First-principles data

With DFT (LDA), we obtain for S1 Sb4 Se3 Te2 (space group Cm, #8) (remark: doubtful: it includes the strain energy of another functional's geometry) an energy of mixing from Sb4Se3Te3 and Sb4Se3S3 in the P-1 structure of 7.883 meV/atom.